Simulation summary

When ordered W2.5Mo0.5Ni in P-4m2 is calculated with r²SCAN, the bulk modulus is 291 GPa.
We ran HSE06+D3 on a freestanding sheet of Sn3ZrSe8 in P2/m (1 layer) and found that its theoretical smallest direct gap is 1.411 eV.
We ran r2SCAN+SOC on neutral antisite tungsten on the molybdenum sublattice (next to 4 Mo and 4 W) in ordered W0.625Mo0.375 in Pmm2 (32-atom cell, W-rich) (remark: doubtful: it includes the strain energy of another functional's geometry) and found that its defect formation energy is 0.01 eV.
When a niobium substitutional on zirconium in In9Zr2 in P-3m1 (1 in 6) is calculated with r²SCAN, the substitution energy is 1.45 eV.
We ran SevenNet-l3i5 (machine-learned potential) on a gold substitutional on mercury in HgCdMg2Se4 in I-42m (1 in 4) and found that its substitution energy is 0.84 eV.
When the (100) surface of VW2GeSi5 in Fmm2 (9.0 Å film) is calculated with r²SCAN, the work function is 4.24 eV.
When Pb2SnFe2V in Amm2 is calculated with GAM (remark: doubtful: it includes the strain energy of another functional's geometry), the energy of formation is 0.45 eV per atom.
We ran r²SCAN on a (100)-oriented GaFrP surface in Immm (7.7 Å film) and found that its ionization potential is 2.59 eV.
When Rb substituting for Cs in Cs2ThBrI5 in I4mm (1 in 8) is calculated with DD-r2SCANH, the theoretical widest gap near the Fermi level is 5.101 eV and the theoretical gap between filled and empty levels is 5.101 eV.
When TiNb2Ge2 in P4/mbm is calculated with TPSS, the density of states within about 0.4 eV of the Fermi level is 0.423 states/eV per atom.
When TaGaSrO5 in C2/c is calculated with MS1, the onset of strong absorption (10 per μm) is 4.756 eV, the reflectance at 589 nm is 11.98 %, the refractive index at 589 nm is 2.059, the extinction coefficient at 589 nm is 0.000, the refractive index at 193 nm is 1.784 and the extinction coefficient at 193 nm is 1.131.
We ran HISS on a sheet of AlGeTe3 in P-31m (2 layers) and found that its ionization potential is 5.93 eV.
We ran r²SCAN on the neutral sulfur vacancy (next to 4 Co) in VNiCo4S8 in R3m (28-atom cell) (remark: doubtful) and found that its density of states within about 0.4 eV of the Fermi level is 0.306 states/eV per atom, its spin polarisation near the Fermi level is 19.20 %, its net spin moment of the cell is 6 μB and its largest spin moment on one atom is 2.171 μB.
We ran r²SCAN on a (010)-oriented In4Au3Sb2 surface in Immm (9.4 Å film) and found that its mean distance to the nearest neighbour is 2.798 Å, its distance between the film's outermost nuclei is 8.115 Å and its shortest distance between two atoms is 2.744 Å.
When the (100) surface of SmCuSb2 in P4/nmm (4.3 Å film) is calculated with PBEsol+SOC, the density of states within about 0.2 eV of the Fermi level is 2.712 states/eV per atom, the largest spin moment on one atom is 5.471 μB and the largest orbital moment on one atom, in size is 1.986 μB.
We ran r²SCAN on a neutral cadmium self-interstitial in Cd2GeSe4 in I-4 (35-atom cell, from the pure elements) and found that its defect formation energy is 1.50 eV.